trigonal AlCr2O6 [#150] by DFT-r2SCAN -> bulk elastic modulus 237 GPa
beta-Zn3(PO4)2 [P21/c] by DFT-r2SCAN -> bulk elastic modulus 89 GPa